First-principles data

| Crystal | Symmetry | Case | Method | Remark | Mass-weighted displacement ΔQ between the charge states (0/-1) [amu^½ Å] | Largest displacement of an atom between the charge states (0/-1) [Å] |
|---|---|---|---|---|---|---|
| baddeleyite-type hafnium dioxide | - | Hf-site Ni (NiHf), total magnetic moment 2 μB for q = 0 and 1 μB for q = -1 | HSE06 hybrid DFT | the spin is unsure | 3.45 | 0.18 |
| beta-Si3N4 | P63/m | Si on N's site, on the N site with 3 Si neighbours at a mean 1.73 Å, net spin 1 μB at charge 0 and 0 μB at charge -1, in a metastable form at charge -1 | r2SCAN meta-GGA | one charge is never the lowest (negative U) | 0.94 | 0.14 |